DFT results

[r2SCAN+rVV10] rutile TiO2, (001) film at +2% biaxial strain, space group I-4 (remark: not checked against measurements; its symmetry isn't settled): elastic strain energy relative to the stress-free state = 27.1 meV per formula unit, mean of the two in-plane principal stresses (tension taken as positive) = 6.3 GPa